A Mo interstitial defect in monoclinic HfO2 (total spin moment of 1 μB in the +3 charge state and 2 μB in the +2 charge state, with a metastable structure in the +2 charge state) was studied in HISS (remark: a lower electronic state was found; the host also self-traps holes; such values missed their lab check), where its full width at half maximum of the emission band at 0 K for hole capture at charge +2 equals 0.44 eV.

Within r²SCAN, a Zr interstitial defect in Si (total magnetic moment 3 μB for q = +1 and 2 μB for q = 0) (remark: the spin is unsure; such values missed their lab check) is found to have an emission FWHM at 0 K for electron capture in charge state +1 of 0.08 eV and a full width at half maximum of the emission band at 0 K for hole capture at charge 0 of 0.09 eV.

Within r²SCAN, an Ir dopant on a Si site in beta-Si3N4 (total magnetic moment 1 μB for q = -4 and 0 μB for q = -5) (remark: an unsure charge correction; such values missed their lab check) is found to have a full width at half maximum of the emission band at 0 K for hole capture at charge -5 of 0.49 eV.

The vacancy-F pair (V(Si)–F(C)) in 4H-SiC [P6_3mc, hexagonal] (hexagonal Si site plus cubic (k) C site, M(q = +2) = 1 μ_B, M(q = +1) = 2 μ_B) was studied in r²SCAN (remark: may be a broken-symmetry spin state; such values missed their lab check), where its emission FWHM at 0 K for electron capture in charge state +2 equals 0.33 eV.

Within DD-r²SCAN, the vacancy-Si pair (V(N)–Si(Ga)) in GaN (total spin moment of 1 μB in the +3 charge state and 0 μB in the +2 charge state, with a metastable structure in the +3 charge state) (remark: one charge is never the lowest (negative U); the pair isn't bound at some charges; such values missed their lab check) is found to have an emission FWHM at 0 K for electron capture in charge state +3 of 0.44 eV.